| Crystal | System | Functional | Remark | ω_harm [cm^-1] |
|---|---|---|---|---|
| α-cristobalite SiO2(101) with 4.9 single silanols per nm² | band of the O-H stretch of OH bonded to Hf and Si (one mode per cell) at the reacting site after the step Hf-O-H* + Hf(NMe2)4 → Hf-O-Hf(NMe2)3* + HNMe2 (earlier: HfCl4 binds at O-H and loses Cl as HCl, then H2O replaces the grafted group's Cl with OH, releasing HCl (three times)), 1.6 nm² cell | rev-vdW-DF2 | such values missed their lab check in r2SCAN+rVV10; the product may have lower forms | 3482 |